Calculated properties

Ca hopping along O-Si⁴⁺-O in amorphous SiO2, model A (around 110: Si-O-Si 150° and 144°) at +2.0% strain
functional: HSE06
ΔE_f referenced to the same atom in the Si crystal: -0.77 eV
ΔE of the hop: -0.320 eV
migration energy barrier: 2.02 eV

Σ9(114) Rh GB co-doped with Si and B at interstitial positions 2 and 3, respectively, and another B replacing the Rh atom with the small local volume
functional: r²SCAN (CP2K, on a learned potential's structure, mesh ang: 40, transmission mesh ang: 200)
resistance-area product: 0.761 fΩ m²

O adsorbed on monolayer Ir on Pt/Pd(111) under +4% strain
functional: RPA (VASP, free layers: 2, k points: 12, layers: 4)
adsorption energy of oxygen on increasing the coverage from 1/2 to 1 ML: -1.32 eV

carbon migrating through the Si⁰-Si³⁺-O linkage in model G of the SiO₂/Si(110) interface (entry 17, with Si-Si distance 2.33 Å and Si-O-Si bond angle 136°)
functional: HSE06 (VASP, on relaxed structures, arrangements: 3)
ΔE_f referenced to the same atom in the Si crystal: 0.66 eV

a Σ5(310) grain boundary in Cu with C in hole 1 and C in hole 2
functional: r²SCAN (VASP, on a learned potential's structure, cutoff ev: 450, mesh ang: 32)
segregation energy per point defect: -0.51 eV
grain boundary excess energy: 0.15 J/m^2

O/W(110) system at an applied strain of -2%
functional: HSE06 (our DFT code, free layers: 2, layers: 4)
O adsorption energy at 1/4 ML coverage: -4.13 eV
O adsorption energy (θ = 1/4 → 1/2 ML): -4.10 eV
work function shift at 1/4 ML coverage: -0.17 eV

second atomic configuration of a Σ = 13 (510) boundary in copper
functional: r²SCAN (CP2K, on a learned potential's structure, mesh ang: 28, transmission mesh ang: 130)
resistance-area product: 0.147 fΩ m²

O adsorbed on monolayer Ir on Pd(111) under +1.7% strain
functional: r²SCAN (VASP, free layers: 2, k points: 12, layers: 4, spin orbit: False)
O adsorption energy at 1/4 ML coverage: -2.62 eV
surface-normal vibrational wavenumber of O at 1/4 ML: 413 cm-1

a Σ9(221) grain boundary in Ir with Cl for its roomy atom and Cl for its tight atom
functional: r²SCAN (VASP, on a learned potential's structure, mesh ang: 32)
segregation energy per point defect: -3.14 eV

B-on-Si substitution with 1 Y and 3 Si neighbours in the film of the a-Y₀.₃₃Si₀.₆₇-on-Si contact (site 1, sample 4)
functional: r2SCAN
dopant-induced volume change: -14.4 Å^3
residual energy after dopant removal: 0.0024 eV
magnitude of the volume change remaining once the dopant is removed: 0.94 Å^3

adsorbed oxygen on a single-layer Ru skin on Re(0001)
functional: r²SCAN (VASP, free layers: 2, k points: 12, layers: 6)
O adsorption energy at 1/4 ML coverage: -3.09 eV
work function shift at 1/4 ML coverage: 0.52 eV

H₃C-SiH₃ bond activation by insertion of Al(CH₃)
functional: CCSD(T) (PySCF, basis: cc-pV(T+d)Z)
reaction energy E_rxn: -105.22 kJ/mol

amorphous Ti₀.₅₀Si₀.₅₀ contact on Si (wide sample 10) with S in place of the Si atom at site 8 in the film (adjacent to 5 Ti and 4 Si)
functional: r²SCAN (VASP, relaxed, cutoff ev: 450, datasets: semicore)
segregation energy E_seg from the bulk: -1.58 eV
electron barrier height shift: 0.008 eV
dopant-induced volume change: 1.42 Å^3

B-doped a-Ti₀.₃₃(Si,Ge)0.67/Si₀.₅Ge₀.₅ interface (sample 4, dopant on Si site 7 of the film, next to 4 Ti, 2 Ge and 2 Si)
functional: r²SCAN (VASP, relaxed, k points: 4)
segregation energy E_seg from the bulk: -0.42 eV
electron barrier height shift: 0.01 eV
dopant-induced volume change: -5.10 Å^3

a Σ9(114) grain boundary in W with B in hole 1
functional: HSE06 (our DFT code, on a learned potential's structure, coarse mesh)
segregation energy per point defect: -4.19 eV
grain boundary excess energy: -0.34 J/m^2

adsorbed oxygen on a single-layer Sc skin on Hf(0001)
functional: BEEF-vdW (VASP, free layers: 3, k points: 12, layers: 7)
O adsorption energy at 1/4 ML coverage: -5.86 eV

H₃C-SiH₃ bond activation by insertion of Al(NH₂)
functional: MP2 (Psi4)
reaction energy E_rxn: -97.65 kJ/mol

Sn for Si in plane 5 (site 1, with 4 Si as neighbours) at a contact of amorphous Mo0.33Si0.67 on Si, sample 3
functional: r²SCAN (VASP, relaxed)
segregation energy E_seg from the bulk: 0.07 eV
electron barrier height shift: -0.021 eV
dopant-induced volume change: 7.35 Å^3

Σ13(134) grain boundary in copper with the host atom at the expanded site replaced by oxygen and that at the compressed site removed
functional: LDA (CP2K, on a learned potential's structure, grid ry: 600, mesh ang: 28, transmission mesh ang: 130)
resistance-area product: 0.73 fΩ m²

Si-site As at the junction of amorphous Pt₀.₅₀Si₀.₅₀ with Si (sample no. 2, layer 1, site no. 1, local environment: 2 Pt, 2 Si)
functional: r²SCAN (our DFT code, on VASP's structure, spin orbit: False)
segregation energy E_seg from the bulk: -0.75 eV
electron barrier height shift: -0.131 eV

oxygen adsorbed on +2%-strained Ir(111) with a subsurface Ru layer
functional: r²SCAN (VASP, free layers: 2, layers: 4, spin orbit: False)
O adsorption energy at 1/4 ML coverage: -1.77 eV
surface-normal vibrational wavenumber of O at 1/4 ML: 453 cm-1

O–Hf–NH migration pathway of carbon around site 6 at the interface between Si(001) and SiO₂ with Hf in place of Si⁴⁺ and NH in place of O (model A, Si–O–Si angles of 131° and 137°)
functional: PET-MAD (a learned potential)
ΔE of the hop: -2.64 eV

Si₀.₅Ge₀.₅ contacted by amorphous Ti₀.₅₀(Si,Ge)0.50 (sample 4) with Ga in place of Ge at site 3 of plane 4 (neighboring atoms: 1 Ge, 3 Si)
functional: r²SCAN (our DFT code, on VASP's structure)
segregation energy E_seg from the bulk: -0.31 eV
electron barrier height shift: 0.527 eV

Si-site S at the junction of amorphous Ti₀.₃₃(Si,Ge)0.67 with Si₀.₅Ge₀.₅ (sample no. 4, layer 2, site no. 1, local environment: 1 Ge, 3 Si)
functional: r2SCAN
dopant-induced volume change: 12.8 Å^3
residual energy after dopant removal: 8e-05 eV
magnitude of the volume change remaining once the dopant is removed: 0.22 Å^3

adsorbed oxygen on a single-layer Co skin on Os(0001)
functional: the mean of r²SCAN and BEEF-vdW
O adsorption energy at 1/4 ML coverage: -3.03 eV
surface-normal vibrational wavenumber of O at 1/4 ML: 421 cm-1
layer inversion energy for the two outermost layers under adsorbed oxygen: 0.45 eV/atom

Se_Si at the a-Ti₀.₅₀(Si,Ge)0.50/Si₀.₅Ge₀.₅ interface (wide sample 1, layer 1, site 1, nearest neighbors: 2 Ge, 2 Si)
functional: HSE06 with spin–orbit coupling
segregation energy E_seg from the bulk: -2.16 eV
electron barrier height shift: -0.112 eV

Se-on-Ge substitution with 2 Ni and 3 Ge neighbours in the film of the a-Ni₀.₅₀Ge₀.₅₀-on-Ge contact (site 2, sample 3)
functional: r²SCAN (our DFT code, on VASP's structure, k points: 4)
segregation energy E_seg from the bulk: -1.62 eV
electron barrier height shift: -0.06 eV

S hopping along Si²⁺-O-Si³⁺ at a Si(111)/SiO2 interface, model A (across 12: Si-O-Si 135°)
functional: HSE06 (VASP, on relaxed structures, arrangements: 3)
ΔE of the hop: 0.240 eV

(10-11) grain boundary in Ru with interstitial S at site 2
functional: LDA (Quantum ESPRESSO, on a learned potential's structure, mesh ang: 32)
segregation energy per point defect: -1.21 eV
grain boundary excess energy: -0.85 J/m^2

oxygen on Os(0001)
functional: r²SCAN (our DFT code, cutoff ev: 450, free layers: 2, k points: 12, layers: 4)
O adsorption energy at 1/4 ML coverage: -2.77 eV
work function shift at 1/4 ML coverage: -0.03 eV

Al for Si in plane 3 (site 1, with 4 Si as neighbours) at a contact of amorphous Ti0.50Si0.50 on Si, sample 11
functional: r²SCAN (our DFT code, unrelaxed, k points: 2)
segregation energy E_seg from the bulk: -0.63 eV
electron barrier height shift: 0.298 eV

Σ5(310) Co grain boundary with P at interstitial site 2 and C at the loose substitutional site
functional: r²SCAN (our DFT code, lead ang: 30, mesh ang: 32, transmission mesh ang: 130)
resistance-area product: 1.021 fΩ m²